DFT results

pristine W(110), surface W atom (bonded to 10 W, and to Si and Cl of the adsorbate; 0.1 Å above the adsorbate-free surface's top heavy atom) beside reacted SiCl2 (split into ClSi (on W) and Cl (on W)), coverage 0.88 per nm²; r2SCAN ΔSCF on r2SCAN+rVV10 geometries (remark: its lab check passed, but had no case like this; other products may be lower); core-level W 4f7/2 binding energy (from the Fermi level, calibrated to one measured line): 31.21 eV; core-level W 4f7/2 binding-energy shift (relative to the substrate's own line): -0.18 eV; initial-state part of the W 4f7/2 shift (relative to the substrate's own line): -0.06 eV; final-state (screening) part of the W 4f7/2 shift (relative to the substrate's own line): -0.12 eV